tetragonal PtPdBaSb2 (No. 129) (elements: Pd and Pt) was studied in DFT-r2SCAN, where its lowest Pd–Pt antisite pair formation energy equals 0.20 eV.